With transition-state theory on r²SCAN+rVV10, we obtain for trichloro(cyclopentadienyl)hafnium adsorbed on a full inhibitor layer of acetic acid (bound by AcOH + OH* → C2H3O2* + H2O; 6.7 per nm²) on amorphous HfO2 with 6.7 OH/nm² (lateral cell area: 1.19 nm²) (remark: not checked against measurements; one patch of a glass that a learned potential made; with estimated vibrations) an Arrhenius Ea for molecular desorption at 250 °C of 1.06 eV, a log10 A (s⁻¹), molecular desorption, 250 °C of 19.8, a common logarithm of k_des in s⁻¹ for the molecularly adsorbed species leaving intact at 150 °C of 7.1, a common logarithm of k_des in s⁻¹ for the molecularly adsorbed species leaving intact at 250 °C of 9.6 and a common logarithm of k_des in s⁻¹ for the molecularly adsorbed species leaving intact at 350 °C of 11.2.
With transition-state theory on r²SCAN+rVV10, we obtain for tetrakis(ethylmethylamido)hafnium adsorbed on hydroxylated α-cristobalite SiO2(101) (4.9 single silanols/nm²) (lateral cell area: 1.63 nm²) (remark: not checked against measurements) an Arrhenius Ea for molecular desorption at 250 °C of 1.08 eV, a log10 A (s⁻¹), molecular desorption, 250 °C of 20.1, a common logarithm of k_des in s⁻¹ for the molecularly adsorbed species leaving intact at 150 °C of 7.2, a common logarithm of k_des in s⁻¹ for the molecularly adsorbed species leaving intact at 250 °C of 9.7, a common logarithm of k_des in s⁻¹ for the molecularly adsorbed species leaving intact at 350 °C of 11.4 and a common logarithm of k_des in s⁻¹ for the molecularly adsorbed species leaving intact at 450 °C of 12.6.
Calculations on bis(ethylbenzene)molybdenum adsorbed on a-Si3N4 with 4.3 F/nm² and 4.3 NH/nm² (lateral cell area: 1.16 nm²) with transition-state theory on r²SCAN+rVV10 (remark: not checked against measurements; a structure isn't fully relaxed; crowded by its periodic images; one patch of a glass that a learned potential made; the slab has a lower form) yield an Arrhenius Ea for molecular desorption at 250 °C of 0.83 eV, a log10 A (s⁻¹), molecular desorption, 250 °C of 17.9, a common logarithm of k_des in s⁻¹ for the molecularly adsorbed species leaving intact at 150 °C of 8.0, a common logarithm of k_des in s⁻¹ for the molecularly adsorbed species leaving intact at 250 °C of 9.9, a common logarithm of k_des in s⁻¹ for the molecularly adsorbed species leaving intact at 350 °C of 11.2 and a common logarithm of k_des in s⁻¹ for the molecularly adsorbed species leaving intact at 450 °C of 12.1.
With transition-state theory on rev-vdW-DF2//r²SCAN+rVV10, we obtain for MoO2Br2 adsorbed on a full inhibitor layer of butanethiol (bound by BuSH → C4H9S* + ½ H2; 6.1 per nm²), less one molecule per cell, on bare W(110) (1.48 nm² cell) (remark: not checked against measurements; it binds more strongly between the inhibitors; the adsorbed precursor is ionized, so this holds only at about one per cell; the reference layer relaxed to a lower form; with estimated vibrations) an Arrhenius Ea for molecular desorption at 400 °C of 0.74 eV, a common logarithm of k_des in s⁻¹ for the molecularly adsorbed species leaving intact at 250 °C of 9.9, a common logarithm of k_des in s⁻¹ for the molecularly adsorbed species leaving intact at 400 °C of 11.5 and a common logarithm of k_des in s⁻¹ for the molecularly adsorbed species leaving intact at 550 °C of 12.5.
Calculations on RuO4 adsorbed on TiC (100), bare (lateral cell area: 1.21 nm²) with transition-state theory on rev-vdW-DF2//r²SCAN+rVV10 (remark: not checked against measurements; a structure isn't fully relaxed) yield an Arrhenius Ea for molecular desorption at 250 °C of 3.84 eV, a common logarithm of k_des in s⁻¹ for the molecularly adsorbed species leaving intact at 150 °C of -27.3, a common logarithm of k_des in s⁻¹ for the molecularly adsorbed species leaving intact at 250 °C of -18.5, a common logarithm of k_des in s⁻¹ for the molecularly adsorbed species leaving intact at 350 °C of -12.6 and a common logarithm of k_des in s⁻¹ for the molecularly adsorbed species leaving intact at 450 °C of -8.3.
Calculations on MoCl5 adsorbed on a full inhibitor layer of hexanethiol (bound by HexSH → C6H13S* + ½ H2; 5.9 per nm²) on bare Mo(110) slab (lateral cell area: 1.54 nm²) with transition-state theory on optB88-vdW//r²SCAN+rVV10 (remark: not checked against measurements; each molecule is taken to wait as the bound ion; the adsorbed precursor is ionized, so this holds only at about one per cell; with estimated vibrations) yield an Arrhenius Ea for molecular desorption at 400 °C of 1.19 eV, a common logarithm of k_des in s⁻¹ for the molecularly adsorbed species leaving intact at 250 °C of 5.3, a common logarithm of k_des in s⁻¹ for the molecularly adsorbed species leaving intact at 400 °C of 7.9 and a common logarithm of k_des in s⁻¹ for the molecularly adsorbed species leaving intact at 550 °C of 9.5.
With transition-state theory on rev-vdW-DF2//r²SCAN+rVV10, we obtain for MoO2Cl2 adsorbed on a full inhibitor layer of aniline (bound by aniline → aniline*; 1.3 per nm²), less one molecule per cell, on bare Ir(111) slab (lateral cell area: 1.59 nm²) (remark: not checked against measurements; a better pose may have been missed; with estimated vibrations) an Arrhenius Ea for molecular desorption at 400 °C of 2.02 eV, a common logarithm of k_des in s⁻¹ for the molecularly adsorbed species leaving intact at 250 °C of -1.6, a common logarithm of k_des in s⁻¹ for the molecularly adsorbed species leaving intact at 400 °C of 2.8 and a common logarithm of k_des in s⁻¹ for the molecularly adsorbed species leaving intact at 550 °C of 5.5.
With transition-state theory on rev-vdW-DF2//r²SCAN+rVV10, we obtain for MoCl5 adsorbed on a full inhibitor layer of pinacolborane (bound by HBpin + H* → BC6H12O2* + H2; 2.7 per nm²), less one molecule per cell, on amorphous Al2O3 with 7.2 OH/nm² (lateral cell area: 1.11 nm²) (remark: not checked against measurements; one patch of a glass that a learned potential made; the slab has a lower form; with estimated vibrations) an Arrhenius Ea for molecular desorption at 400 °C of 1.02 eV, a common logarithm of k_des in s⁻¹ for the molecularly adsorbed species leaving intact at 250 °C of 9.1, a common logarithm of k_des in s⁻¹ for the molecularly adsorbed species leaving intact at 400 °C of 11.4 and a common logarithm of k_des in s⁻¹ for the molecularly adsorbed species leaving intact at 550 °C of 12.8.
Calculations on MoO2Cl2 adsorbed on a full inhibitor layer of aniline (bound by aniline + OH* → C6H6N* + H2O; 3.3 per nm²) on hydroxylated (0001) surface of hexagonal La2O3 with 10.0 OH groups per nm² (lateral cell area: 1.20 nm²) with transition-state theory on r²SCAN+rVV10 (remark: not checked against measurements; the slab has a lower form; the surface has many forms, and lower ones may exist; with estimated vibrations) yield an Arrhenius Ea for molecular desorption at 400 °C of 0.66 eV, a log10 A (s⁻¹), molecular desorption, 400 °C of 16.4, a common logarithm of k_des in s⁻¹ for the molecularly adsorbed species leaving intact at 250 °C of 10.0, a common logarithm of k_des in s⁻¹ for the molecularly adsorbed species leaving intact at 400 °C of 11.5 and a common logarithm of k_des in s⁻¹ for the molecularly adsorbed species leaving intact at 550 °C of 12.4.
With transition-state theory on r²SCAN+rVV10, we obtain for H2O adsorbed on a full inhibitor layer of butylphosphonic acid (bound by BuPO3H2 + OH* → PC4H10O3* + H2O; 1.4 per nm²) on amorphous WO3 with 4.1 × 10¹⁴ OH/cm² (model of W native oxide) (lateral cell area: 1.46 nm²) (remark: this method missed its lab check on layers' densities and losses; one patch of a glass that a learned potential made) an Arrhenius Ea for molecular desorption at 250 °C of 0.56 eV, a log10 A (s⁻¹), molecular desorption, 250 °C of 16.4, a common logarithm of k_des in s⁻¹ for the molecularly adsorbed species leaving intact at 150 °C of 9.8, a common logarithm of k_des in s⁻¹ for the molecularly adsorbed species leaving intact at 250 °C of 11.0, a common logarithm of k_des in s⁻¹ for the molecularly adsorbed species leaving intact at 350 °C of 11.9 and a common logarithm of k_des in s⁻¹ for the molecularly adsorbed species leaving intact at 450 °C of 12.5.
With transition-state theory on rev-vdW-DF2//r²SCAN+rVV10, we obtain for bis(ethylcyclopentadienyl)ruthenium adsorbed on a full inhibitor layer of imidazole (bound by imidazole → C3H3N2* + ½ H2; 3.9 per nm²) on TiN (100), bare (lateral cell area: 1.78 nm²) (remark: not checked against measurements; with estimated vibrations) an Arrhenius Ea for molecular desorption at 250 °C of 0.71 eV, a common logarithm of k_des in s⁻¹ for the molecularly adsorbed species leaving intact at 150 °C of 9.8, a common logarithm of k_des in s⁻¹ for the molecularly adsorbed species leaving intact at 250 °C of 11.4 and a common logarithm of k_des in s⁻¹ for the molecularly adsorbed species leaving intact at 350 °C of 12.5.
Calculations on tetrakis(dimethylamido)hafnium adsorbed on a full inhibitor layer of (dimethylamino)trimethylsilane (bound by SiMe3(NMe2) → SiC5H14N* + ½ H2; 2.2 per nm²), less one molecule per cell, on bare Ru(10-10) slab (lateral cell area: 0.92 nm²) with transition-state theory on r²SCAN+rVV10 (remark: not checked against measurements; crowded by its periodic images; its electronic state is in doubt; r2SCAN+rVV10's magnetism here may be an artefact; with estimated vibrations) yield an Arrhenius Ea for molecular desorption at 250 °C of 1.23 eV, a log10 A (s⁻¹), molecular desorption, 250 °C of 19.1, a common logarithm of k_des in s⁻¹ for the molecularly adsorbed species leaving intact at 150 °C of 4.4, a common logarithm of k_des in s⁻¹ for the molecularly adsorbed species leaving intact at 250 °C of 7.2 and a common logarithm of k_des in s⁻¹ for the molecularly adsorbed species leaving intact at 350 °C of 9.1.
With transition-state theory on HSE06-D3(BJ)//r²SCAN+rVV10, we obtain for bis(cyclopentadienyl)ruthenium adsorbed on 2×1-reconstructed Si(100) with both atoms of each dimer terminated by one Cl apiece (lateral cell area: 1.18 nm²) (remark: not checked against measurements) an Arrhenius Ea for molecular desorption at 250 °C of 0.46 eV, a common logarithm of k_des in s⁻¹ for the molecularly adsorbed species leaving intact at 150 °C of 11.0, a common logarithm of k_des in s⁻¹ for the molecularly adsorbed species leaving intact at 250 °C of 12.1 and a common logarithm of k_des in s⁻¹ for the molecularly adsorbed species leaving intact at 350 °C of 12.7.
Calculations on HfCl4 adsorbed on a full inhibitor layer of pyridine (bound by pyridine → C5H4N* + H*; 3.8 per nm²), less one molecule per cell, on bare C54-TiSi2(001) (1.57 nm² cell) with transition-state theory on r²SCAN+rVV10 (remark: not checked against measurements; the slab has a lower form; with estimated vibrations) yield an Arrhenius Ea for molecular desorption at 250 °C of 1.83 eV, a common logarithm of k_des in s⁻¹ for the molecularly adsorbed species leaving intact at 150 °C of -4.2, a common logarithm of k_des in s⁻¹ for the molecularly adsorbed species leaving intact at 250 °C of 0.0 and a common logarithm of k_des in s⁻¹ for the molecularly adsorbed species leaving intact at 350 °C of 2.8.
With transition-state theory on optB88-vdW//r²SCAN+rVV10, we obtain for tricarbonyl(1,3-cyclohexadiene)ruthenium adsorbed on bare Co(0001) slab (lateral cell area: 0.84 nm²) (remark: not checked against measurements) an Arrhenius Ea for molecular desorption at 250 °C of 2.41 eV, a common logarithm of k_des in s⁻¹ for the molecularly adsorbed species leaving intact at 150 °C of -8.3, a common logarithm of k_des in s⁻¹ for the molecularly adsorbed species leaving intact at 250 °C of -2.8, a common logarithm of k_des in s⁻¹ for the molecularly adsorbed species leaving intact at 350 °C of 0.9 and a common logarithm of k_des in s⁻¹ for the molecularly adsorbed species leaving intact at 450 °C of 3.6.
With transition-state theory on r²SCAN+rVV10, we obtain for bis(ethylcyclopentadienyl)ruthenium adsorbed on bare Cu(100) slab (lateral cell area: 1.01 nm²) (remark: crowded by its periodic images) an Arrhenius Ea for molecular desorption at 250 °C of 1.14 eV, a log10 A (s⁻¹), molecular desorption, 250 °C of 17.1, a common logarithm of k_des in s⁻¹ for the molecularly adsorbed species leaving intact at 150 °C of 3.5, a common logarithm of k_des in s⁻¹ for the molecularly adsorbed species leaving intact at 250 °C of 6.1, a common logarithm of k_des in s⁻¹ for the molecularly adsorbed species leaving intact at 350 °C of 7.9 and a common logarithm of k_des in s⁻¹ for the molecularly adsorbed species leaving intact at 450 °C of 9.1.
With transition-state theory on r²SCAN+rVV10, we obtain for (cyclopentadienyl)tris(dimethylamido)hafnium adsorbed on bare NiSi(010), in the setting Pnma, whose b is the shortest axis (1.13 nm² cell) (remark: not checked against measurements; the slab has a lower form) an Arrhenius Ea for molecular desorption at 250 °C of 2.20 eV, a log10 A (s⁻¹), molecular desorption, 250 °C of 22.1, a common logarithm of k_des in s⁻¹ for the molecularly adsorbed species leaving intact at 150 °C of -4.2, a common logarithm of k_des in s⁻¹ for the molecularly adsorbed species leaving intact at 250 °C of 0.8, a common logarithm of k_des in s⁻¹ for the molecularly adsorbed species leaving intact at 350 °C of 4.2 and a common logarithm of k_des in s⁻¹ for the molecularly adsorbed species leaving intact at 450 °C of 6.7.
With transition-state theory on optB88-vdW//r²SCAN+rVV10, we obtain for tricarbonyl(trimethylenemethane)ruthenium adsorbed on a full inhibitor layer of aniline (bound by aniline + OH* → C6H6N* + H2O; 4.3 per nm²), less one molecule per cell, on amorphous InGaZnO4 with 6.9 OH per nm² (1.16 nm² cell) (remark: not checked against measurements; one patch of a glass that a learned potential made; the slab has a lower form; with estimated vibrations) an Arrhenius Ea for molecular desorption at 250 °C of 0.79 eV, a common logarithm of k_des in s⁻¹ for the molecularly adsorbed species leaving intact at 150 °C of 8.2, a common logarithm of k_des in s⁻¹ for the molecularly adsorbed species leaving intact at 250 °C of 10.0 and a common logarithm of k_des in s⁻¹ for the molecularly adsorbed species leaving intact at 350 °C of 11.2.